- rutile SnO2 (space group P4_2/mnm), oxygen-site phosphorus (P_O), 1 of 16 replaced: PBE+D3 total magnetization of the cell 0.969 μ_B, highest spin moment of any atom 0.751 μ_B
- GeSi2N4 (space group I-42d), B substituting for Ge, 1 in 4: DFT-r2SCAN total magnetization of the cell 1 μ_B, highest spin moment of any atom 0.071 μ_B
- In2Ga2STe3 (space group P3m1), Zn substituting for In (next to 1 In and 3 Te), 1 in 8: r²SCAN+D3(BJ) (remark: doubtful: the moment doesn't fit the electron count, so bands are partly filled on this k-mesh) total magnetization of the cell 0.757 μ_B, highest spin moment of any atom 0.054 μ_B
- tetragonal Lu2MgS4 (space group I4_1/amd), magnesium-site silver (Ag_Mg), 1 of 4 replaced: DFT-PBE (remark: doubtful) total magnetization of the cell 0.001 μ_B, highest spin moment of any atom 0.000 μ_B
- monoclinic HfSi3O8 (space group C2/m), oxygen-site nitrogen (N_O) (site 1 of 3), doped with 12.5% nitrogen: rSCAN total magnetization of the cell 1 μ_B, highest spin moment of any atom 0.630 μ_B
- rhombohedral Sc2O3 (space group R-3c), scandium-site tin (Sn_Sc), doped with 25% tin: DFT (LDA) (remark: doubtful: the moment doesn't fit the electron count, so bands are partly filled on this k-mesh) total magnetization of the cell 0.749 μ_B, highest spin moment of any atom 0.431 μ_B
- monoclinic GeSi11 (space group Cm), neutral silicon-site vacancy (V_Si) (site 3 of 11), cell size N_atoms = 36: DFT-PBE (remark: doubtful: the moment doesn't fit the electron count, so bands are partly filled on this k-mesh) total magnetization of the cell 0.500 μ_B, highest spin moment of any atom 0.234 μ_B
- Zn₆S₅Se (space group P3m1), B replacing Zn (site 2 of 6), 1-in-18 replacement: DFT-PBE (remark: doubtful) total magnetization of the cell 0.375 μ_B, highest spin moment of any atom 0.028 μ_B
- trigonal Zn3MgO4 (space group P3m1), magnesium-site lithium (Li_Mg) (site 1 of 2), doped with 16.7% lithium: BLYP+D3 (remark: doubtful) total magnetization of the cell 0.000 μ_B, highest spin moment of any atom 0.000 μ_B
- diamond-cubic Ge (space group Fd-3m), neutral Ge interstitial, 32-atom cell: AM05 (remark: doubtful) total magnetization of the cell 0.005 μ_B
- monoclinic ZnCdMg2O4 (space group Cm), neutral magnesium-site vacancy (V_Mg) (site 2 of 2), cell size N_atoms = 32: DFT-r2SCAN total magnetization of the cell 1.989 μ_B, highest spin moment of any atom 0.479 μ_B
- hexagonal AlBNP (space group P-6m2), neutral phosphorus-site vacancy (V_P), cell size N_atoms = 48: DFT (LDA) (remark: doubtful: the smearing may have much effect on the result) total magnetization of the cell 0.006 μ_B, highest spin moment of any atom 0.000 μ_B